First-principles data

At the rigid-ion Morse (force field) level, Sr3CaZr4O12 (space group P-42m) shows a volume of 13.9 Å³ per atom. According to PBEsol, Y4RhTe3 (space group Cmmm) has a volume of 27.3 Å³ per atom. At the HSE06+D3(BJ) level, Ge4SSe6Te (space group P3m1) shows a volume of 21.6 Å³ per atom. According to r2SCAN, CsLiAg4Bi2 (space group P3m1) has a volume of 28.7 Å³ per atom. At the PET-OMat-S (machine-learned potential) level, Hf4GaC2Te (space group P-6m2) shows a volume of 17.1 Å³ per atom. At the PET-OMat-S (machine-learned potential) level, NaLiSc2S4 (space group P3m1) (under 4 GPa) shows a volume of 18.2 Å³ per atom. At the r2SCAN level, Ru3Co3Ni (space group I4mm) (biaxial ε_∥ = -4.5%, (001) plane) (remark: doubtful) shows a volume of 11.8 Å³ per atom. According to TM, Ca3Sb2P (space group P-62m) has a volume of 29.0 Å³ per atom. According to PBEsol, RbTlAg2Te2 (space group P-3m1) has a volume of 30.7 Å³ per atom. At the HSE06 level, Cs4RbLiO2Se (space group P4/mmm) shows a volume of 35.2 Å³ per atom. At the r2SCAN level, SnIrF6 (space group R-3) shows a volume of 14.1 Å³ per atom. According to r2SCAN, Bi2O2Te (space group I4/mmm) has a volume of 20.3 Å³ per atom.